formula	symmetry	case	theory	remark	result
Cd3BeO4	Pmn21, orthorhombic	-	r2SCAN meta-GGA	-	elastic constant C44 29.9 GPa; elastic constant C55 32.5 GPa; elastic constant C66 23.3 GPa
half-Heusler ScNiBi	-	conduction electrons	r2SCAN with spin–orbit coupling	The undoped crystal's own electrons and holes change the coefficient by 10 μV/K or more up to 10¹⁹ per cm³ at 300 K, up to 10²⁰ at 600 K and up to 10²⁰ at 900 K, and the second set's often at heavier doping and lower temperature too. Those values, of which some even have their sign reversed, hang on the gap, and on giving electrons and holes the same relaxation time. HSE06 gives these bands a gap of 0.18 eV	maximum PF/τ at room temperature 21 ×10¹⁰ W/(m K² s); maximum PF/τ at 600 K 53 ×10¹⁰ W/(m K² s); maximum PF/τ at 900 K 88 ×10¹⁰ W/(m K² s)